{"formula": "a-HfO2 with a surface OH coverage of 6.7 per nm²", "case": "reaction Hf(NMe2)4 → HfC8H24N4(H)* (in which the surface's O-H bond parts, with what it took from the surface in brackets; Hf(NMe2)4 = tetrakis(dimethylamido)hafnium) at a full inhibitor layer of acetylacetone (enol) (bound by Hacac + OH* → C5H7O2* + H2O; 3.3 per nm²), less one molecule per cell,, A = 1.19 nm² per cell", "xc": "r2SCAN+rVV10", "remark": "not checked against measurements; from a constrained structure, not a true saddle; one patch of a glass that a learned potential made; the top may be a constrained point on the way into the layer", "transition-state energy (relative to the separated reactants) [eV]": -0.34, "shift of the transition-state energy by the inhibitor (inhibited less uninhibited surface, each at its best site) [eV]": 2.11}
{"formula": "a-SiO2 with a surface OH coverage of 4.1 per nm²", "case": "reaction O-H* + Hf(NEtMe)4 → O-Hf(NEtMe)3* + HNEtMe (Hf(NEtMe)4 = tetrakis(ethylmethylamido)hafnium) at a full inhibitor layer of acetic acid (bound by AcOH + OH* → C2H3O2* + H2O; 3.4 per nm²), A = 1.45 nm² per cell", "xc": "rev-vdW-DF2//r2SCAN+rVV10", "remark": "not checked against measurements; from a constrained structure, not a true saddle; one patch of a glass that a learned potential made; the slab has a lower form", "transition-state energy (relative to the separated reactants) [eV]": -0.29, "activation barrier (from the adsorbed state) [eV]": 0.57}
{"formula": "bare ruthenium(0001)", "case": "reaction Ti(NMe2)4 → Ti(NMe2)3* + NMe2* (Ti(NMe2)4 = tetrakis(dimethylamido)titanium) at a full inhibitor layer of (dimethylamino)trimethylsilane (bound by SiMe3(NMe2) → SiC5H14N* + ½ H2; 1.9 per nm²), A = 1.57 nm² per cell", "xc": "optB88-vdW//r2SCAN+rVV10", "remark": "not checked against measurements; the inhibitors move aside, over an unknown barrier; the top may be a constrained point on the way into the layer", "transition-state energy (relative to the separated reactants) [eV]": 0.13, "shift of the transition-state energy by the inhibitor (inhibited less uninhibited surface, each at its best site) [eV]": 2.41}
{"formula": "bare copper(111)", "case": "reaction Ru(dmbd)(CO)3 → Ru(dmbd)(CO)2* + CO* (Ru(dmbd)(CO)3 = tricarbonyl(2,3-dimethylbutadiene)ruthenium) at a full inhibitor layer of 3-hexyne (bound by hexyne → C6H9* + ½ H2; 2.7 per nm²), A = 1.48 nm² per cell", "xc": "rev-vdW-DF2//r2SCAN+rVV10", "remark": "not checked against measurements", "transition-state energy (relative to the separated reactants) [eV]": 1.35, "activation barrier (from the adsorbed state) [eV]": 1.88, "reaction energy (from the separated reactants to the adsorbed products) [eV]": 0.42}
{"formula": "bare molybdenum(110)", "case": "reaction Mo(NtBu)2(NMe2)2 → Mo(NtBu)2(NMe2)* + NMe2* (Mo(NtBu)2(NMe2)2 = bis(tert-butylimido)bis(dimethylamido)molybdenum) at a full inhibitor layer of butanal (bound by butanal → C4H7O* + ½ H2; 5.9 per nm²), A = 1.54 nm² per cell", "xc": "optB88-vdW//r2SCAN+rVV10", "remark": "not checked against measurements; a structure isn't fully relaxed; from a constrained structure, not a true saddle", "transition-state energy (relative to the separated reactants) [eV]": 4.10, "activation barrier (from the adsorbed state) [eV]": 5.03, "shift of the transition-state energy by the inhibitor (inhibited less uninhibited surface, each at its best site) [eV]": 8.12}
{"formula": "amorphous Si3N4 with 4.3 NH2 and 4.3 NH per nm²", "case": "reaction [C5H7O2]* + WCl5 → Cl* + [C5H7O2]WCl4 at a full inhibitor layer of acetylacetone (enol) (bound by Hacac + NH2* → C5H7O2* + NH3; 3.4 per nm²), 1.16 nm² cell", "xc": "r2SCAN+rVV10", "remark": "not checked against measurements; a higher saddle may lie on the way; from a constrained structure, not a true saddle; its edge-sharing tetrahedra may be unusually reactive; one patch of a glass that a learned potential made; the slab has a lower form", "transition-state energy (relative to the separated reactants) [eV]": 2.51, "activation barrier (from the adsorbed state) [eV]": 4.21}
{"formula": "a-Al2O3 with a surface OH coverage of 7.2 per nm²", "case": "reaction Ta(NMe2)5 → Ta(NMe2)4* + NMe2* (Ta(NMe2)5 = pentakis(dimethylamido)tantalum), A = 1.11 nm² per cell", "xc": "ωB97M-V//r2SCAN+rVV10", "remark": "r2SCAN+rVV10 missed its lab check on barriers; a higher saddle may lie on the way; a lower path may exist; crowded by its periodic images; one patch of a glass that a learned potential made; other bonds change too; the slab has a lower form", "transition-state energy (relative to the separated reactants) [eV]": 1.15}
{"formula": "clean C54-TiSi2(001) surface", "case": "reaction Ru(tmm)(CO)3 → Ru(tmm)(CO)2* + CO* (Ru(tmm)(CO)3 = tricarbonyl(trimethylenemethane)ruthenium) at a full inhibitor layer of acetylacetone (enol) (bound by Hacac → C5H7O2* + H*; 2.6 per nm²), A = 1.57 nm² per cell", "xc": "optB88-vdW//r2SCAN+rVV10", "remark": "not checked against measurements; a higher saddle may lie on the way; from a constrained structure, not a true saddle; the inhibitors move aside, over an unknown barrier; the slab has a lower form", "transition-state energy (relative to the separated reactants) [eV]": 1.85, "activation barrier (from the adsorbed state) [eV]": 2.49, "shift of the transition-state energy by the inhibitor (inhibited less uninhibited surface, each at its best site) [eV]": 4.03}
{"formula": "amorphous hydrogenated silicon carbonitride (a-SiCN:H) containing 39 at.% hydrogen (Si36N22C28H54 model)", "case": "reaction Si-H + HCl → Si-Cl + H2 of one molecule with one Si-H bond, for cleavage of one typical Si–H bond of length 1.5 Å, Si center bound to 1 H, 1 N and 2 C, departing H bound to 1 Si", "xc": "r2SCAN on r2SCAN+rVV10 geometries", "remark": "barely checked against measurements; the glass is a bond-switching model; probably about 0.2 eV too low, to judge by coupled cluster on molecules", "transition-state energy (relative to the free gas and the empty glass) [eV]": 1.22, "activation barrier (from the molecule's lowest state beside the bond) [eV]": 1.45}
{"formula": "bare tungsten(110)", "case": "reaction Hf(NEtMe)4 → Hf(NEtMe)3* + NEtMe* (Hf(NEtMe)4 = tetrakis(ethylmethylamido)hafnium) at a full inhibitor layer of bis(dimethylamino)dimethylsilane (bound by SiMe2(NMe2)2 → SiC4H12N* + C2H6N*; 1.3 per nm²), A = 1.48 nm² per cell", "xc": "r2SCAN+rVV10", "remark": "not checked against measurements; an unconfirmed saddle; the inhibitors move aside, over an unknown barrier; the top may be a constrained point on the way into the layer", "transition-state energy (relative to the separated reactants) [eV]": 1.69, "activation barrier (from the adsorbed state) [eV]": 2.53, "shift of the transition-state energy by the inhibitor (inhibited less uninhibited surface, each at its best site) [eV]": 4.96}
{"formula": "bare TiN(100)", "case": "reaction C5H13O2Si* + H2 → C5H14O2Si + H* at a full inhibitor layer of trimethoxy(propyl)silane (bound by Si(nPr)(OMe)3 → SiC5H13O2* + CH3O*; 1.7 per nm²), 1.78 nm² cell", "xc": "optB88-vdW//r2SCAN+rVV10", "remark": "r2SCAN+rVV10 missed its lab check on layers' densities and losses; a higher saddle may lie on the way", "transition-state energy (relative to the separated reactants) [eV]": 1.59}
{"formula": "hydroxylated monoclinic ZrO2(-111), with 4.5 bridging OH per nm²", "case": "reaction O-[C5H13O2Si]* + Ru(EtCp)2 → O-Ru(EtCp)* + [C5H13O2Si]EtCp* (Ru(EtCp)2 = bis(ethylcyclopentadienyl)ruthenium) at a full inhibitor layer of trimethoxy(propyl)silane (bound by Si(nPr)(OMe)3 + H* → SiC5H13O2* + CH4O; 2.3 per nm²), less one molecule per cell,, 1.33 nm² cell", "xc": "HSE06-D3(BJ)//r2SCAN+rVV10", "remark": "not checked against measurements", "transition-state energy (relative to the separated reactants) [eV]": 2.75, "activation barrier (from the adsorbed state) [eV]": 4.12, "reaction energy (from the separated reactants to the adsorbed products) [eV]": 2.64}